- RuOF3 [Immm]: r2SCAN+rVV10 computed band gap 0.00 eV
- CaOs4B4 [P42/n], no spin: GGA-PBE computed band gap 0.00 eV
- Sr2MgGe2O7 melilite: GW (G₀W₀@r2SCAN) computed band gap 6.66 eV
- trigonal ordered Ba0.25Ca0.75Se [P-3m1, #164]: r²SCAN computed band gap 2.24 eV